Calculated properties

* hexagonal La$_2$O$_3$ (P$\bar{3}$m1), aluminum at the lanthanum position complexed with aluminum at the lanthanum position, charge +1, spin 1/2, about C1 symmetry, nucleus: O with 5 La at 2.74 to 2.81 Å and 6 O at 2.96 to 3.14 Å, with the most spin: r2SCAN on HSE06 geometries e²qQ/h for ¹⁷O -14.5 MHz, spin density integrated over the atom's Voronoi cell 0.813 electrons
* monoclinic ZrO$_2$ (P2$_1$/c), germanium at the zirconium position complexed with hafnium at the zirconium position, charge +1, spin 1/2, about C1 symmetry, nucleus: O with 3 Zr at 2.06 to 2.15 Å, 2.62 Å from the atom with the most spin: r2SCAN on HSE06 geometries e²qQ/h for ¹⁷O -0.96 MHz, spin density integrated over the atom's Voronoi cell 0.088 electrons
* ordered Hf$_{0.5}$Zr$_{0.5}$O$_2$ (Pc), lanthanum at the hafnium position complexed with lanthanum at the zirconium position, polar orthorhombic phase, Hf and Zr in alternate (001) planes, charge -1, spin 1/2, about C1 symmetry, nucleus: O with 2 Hf at 2.14 to 2.21 Å, 1 O at 2.26 Å and 1 Zr at 2.26 Å, with the most spin: r2SCAN on HSE06 geometries (remark: this charge is never the stable one; the defect's images may have set the spin's place) e²qQ/h for ¹⁷O -7.48 MHz, spin density integrated over the atom's Voronoi cell 0.512 electrons
* HfO2 (Pca21), La on Hf's site, charge +2, spin 3/2, about C1 symmetry, nucleus: O with 3 Hf at 2.08 to 2.30 Å and 1 O at 2.26 Å, 2.79 Å from the atom with the most spin: r2SCAN on HSE06 geometries (remark: a lower, rearranged state exists; the ground state is unsure; the defect's images may have set the spin's place; the electron may be partly the host's own) e²qQ/h for ¹⁷O -7.31 MHz, spin density integrated over the atom's Voronoi cell 0.463 electrons
* hafnon (HfSiO$_4$), nitrogen at the oxygen position complexed with titanium at the hafnium position, charge 0, spin 1/2, about Cs symmetry, nucleus: O with 1 Si at 1.62 Å and 2 Hf at 2.11 to 2.26 Å, 2.84 Å from the atom with the most spin, mean of 2 alike: PBEsol on HSE06 geometries (remark: the sign means little, as η is near 1) e²qQ/h for ¹⁷O -2.42 MHz
* bixbyite In2O3 (Ia-3), Pd on In's site, charge 0, spin 1/2, on the In site with 6 O at a mean 2.18 Å, about Ci symmetry, nucleus: O with 3 In at 2.11 to 2.18 Å and 1 Pd at 2.27 Å, 2.27 Å from the atom with the most spin, mean of 2 alike: r2SCAN on HSE06 geometries e²qQ/h for ¹⁷O 1.49 MHz, spin density integrated over the atom's Voronoi cell 0.141 electrons
* alpha-quartz GeO$_2$, fluorine at the oxygen position complexed with a vacancy on the oxygen sublattice, charge 0, spin 1/2, about C1 symmetry, nucleus: O with 2 Ge at 1.74 to 1.78 Å, 4.13 Å from the atom with the most spin: r2SCAN on HSE06 geometries (remark: this charge is never the stable one) e²qQ/h for ¹⁷O -6.96 MHz, spin density integrated over the atom's Voronoi cell 0.071 electrons
* alpha-Al$_2$O$_3$ (R$\bar{3}$c), carbon at the aluminum position complexed with yttrium at the aluminum position, charge +2, spin 1/2, about C1 symmetry, nucleus: O with 3 Al at 1.82 to 2.01 Å, with the most spin: r2SCAN on HSE06 geometries e²qQ/h for ¹⁷O -8.93 MHz, spin density integrated over the atom's Voronoi cell 0.570 electrons
* rutile TiO$_2$ (P4$_2$/mnm), silver at the titanium position, charge -2, spin 1/2, about C2h symmetry, nucleus: O with 2 Ti at 1.81 to 1.85 Å and 1 Ag at 2.30 Å, 2.3 Å from the atom with the most spin, mean of 2 alike: r2SCAN on HSE06 geometries (remark: the sign means little, as η is near 1) e²qQ/h for ¹⁷O 1.03 MHz
* alpha-quartz SiO2 (P3221), Re on Si's site, charge 0, spin 1/2, about C2 symmetry, nucleus: O with 2 Si at 1.61 Å, 3.89 Å from the atom with the most spin, mean of 2 alike: r2SCAN on HSE06 geometries e²qQ/h for ¹⁷O -5.24 MHz, spin density integrated over the atom's Voronoi cell 0.001 electrons
* beta-Ga2O3 (C2/m), Ca on Ga's site next to Sn on Ga's site, charge +1, spin 1/2, on the Ga site with 6 O at a mean 2.00 Å and the Ga site with 6 O at a mean 2.00 Å, about C1 symmetry, nucleus: O with 3 Ga at 1.86 to 1.95 Å, 2.76 Å from the atom with the most spin: r2SCAN on HSE06 geometries e²qQ/h for ¹⁷O 6.12 MHz, spin density integrated over the atom's Voronoi cell 0.061 electrons
* zincite (ZnO), manganese at the zinc position, charge 0, spin 5/2, about C3v symmetry, nucleus: O with 4 Zn at 1.97 to 1.99 Å, 3.21 Å from the atom with the most spin: r2SCAN on HSE06 geometries e²qQ/h for ¹⁷O 0.14 MHz, spin density integrated over the atom's Voronoi cell 0.005 electrons
* rock-salt MgO, gold at the magnesium position, charge +2, spin 1/2, about D4h symmetry, nucleus: O with 5 Mg at 2.08 to 2.13 Å and 1 Au at 2.21 Å, 2.21 Å from the atom with the most spin, mean of 2 alike: r2SCAN on HSE06 geometries e²qQ/h for ¹⁷O -5.00 MHz, spin density integrated over the atom's Voronoi cell 0.232 electrons
* rutile SnO$_2$, ruthenium at the tin position, charge +1, spin 3/2, about D2h symmetry, nucleus: O with 3 Sn at 2.06 to 2.07 Å, 4.25 Å from the atom with the most spin, mean of 8 alike: r2SCAN on HSE06 geometries e²qQ/h for ¹⁷O 6.39 MHz, spin density integrated over the atom's Voronoi cell 0.004 electrons
* cubic Y$_2$O$_3$, silicon at the yttrium position, charge 0, spin 1/2, on the Y site with 6 O at a mean 2.28 Å, about C1 symmetry, nucleus: O with 4 Y at 2.21 to 2.30 Å, 4.17 Å from the atom with the most spin: PBEsol on HSE06 geometries (remark: this charge is never the stable one; the sign means little, as η is near 1) e²qQ/h for ¹⁷O 0.84 MHz